DFT results

Mg2YSnN in P4/mmm, neutral Y vacancy, 30-atom cell, from the pure elements / HSE06 (remark: doubtful: it includes the strain energy of another functional's geometry) / formation energy 5.01 eV